First-principles data

LuScMgGe2 (space group Cmmm, no. 65); GGA-PBE (remark: doubtful: it includes the strain energy of another functional's geometry); E_f -0.66 eV atom⁻¹
Ge2MnTe4, isolated sheet; PET-OMat-S (machine-learned potential) (remark: doubtful: it includes the strain energy of another functional's geometry); E_f -0.14 eV atom⁻¹
GeBi2SeTe3 (space group Imm2, no. 44); GGA-PBE; E_f -0.12 eV atom⁻¹
Pb3C2Ge (space group P3m1); PET-MAD-S 1.6 (machine-learned potential); E_f 1.14 eV atom⁻¹
SnRuSr2O6 (space group P4/mcc, no. 124); GGA-PBE; E_f -2.09 eV atom⁻¹
TiGe2O6 (space group C222, no. 21); GGA-PBE (remark: doubtful: it includes the strain energy of another functional's geometry); E_f -1.99 eV atom⁻¹
NiMnZnO4 (space group Imma, no. 74); GGA-PBE; E_f -1.37 eV atom⁻¹
Ta3C2 (space group P63/mmc); PET-MAD-S 1.6 (machine-learned potential); E_f -0.44 eV atom⁻¹
GeTiO4 (space group Cmmm, no. 65); GGA-PBE; E_f -2.32 eV atom⁻¹
NiIr5Mg2C2 (space group P4/mbm, no. 127); GGA-PBE; E_f 0.07 eV atom⁻¹
InTaSe2 (space group P-6m2, no. 187); GGA-PBEsol; E_f -0.66 eV atom⁻¹
Ga2AlP3 (space group Cmc21), Cmc21 order with 33% unlike pairs; GGA-PBEsol; E_f -0.45 eV atom⁻¹
LaYAl2O6 (space group P4/mmm); GGA-PBE; E_f -3.20 eV atom⁻¹
NiPtMn (space group P3m1, no. 156); GGA-PBEsol (remark: not the ground state); E_f 0.00 eV atom⁻¹
SiC (space group R3m, no. 160); PET-MAD-S 1.6 (machine-learned potential) (remark: doubtful: it includes the strain energy of another functional's geometry); E_f 0.53 eV atom⁻¹; vs measured: SiC (phase not stated): formation enthalpy = -65.3 kJ/mol (298 K, marked uncertain)
Na2Mn2AsSb (space group P4mm); GGA-PBEsol; E_f -0.26 eV atom⁻¹
Ni3Co3Fe2 (space group P-4m2, no. 115); GGA-PBE; E_f -0.05 eV atom⁻¹
BiV2Ca5O10 (space group P1, no. 1); PBE+U; E_f -2.86 eV atom⁻¹
Zn2Fe6CSe (space group P4/mmm, no. 123); GGA-PBEsol; E_f 0.47 eV atom⁻¹
Sr2ZrSnO6 (space group P4/mmm); GGA-PBE; E_f -2.74 eV atom⁻¹
MoN (space group P63/mmc, no. 194); PET-OMAD-S (machine-learned potential); E_f -0.61 eV atom⁻¹; vs measured: MoN (phase not stated): formation enthalpy = -70 kJ/mol
Sn2CuAg5 (space group Pmm2, no. 25); r2SCAN+D3(BJ) (remark: doubtful: it includes the strain energy of another functional's geometry); E_f 0.05 eV atom⁻¹
HfTi2VSi4 (space group Pmmm); GGA-PBE; E_f -0.42 eV atom⁻¹
Mg4ZnO5 (space group R-3m); GGA-PBE (remark: doubtful: it includes the strain energy of another functional's geometry); E_f -2.38 eV atom⁻¹